Crystal  Case  Method  Remark  Mixing energy relative to isostructural PbBi2Te4 and PbSb2Te4 sheets [meV atom⁻¹]
Pb3BiSb5Te12  isolated sheet  PBEsol  doubtful: the cell and its end members may not have kept one structure  -0.179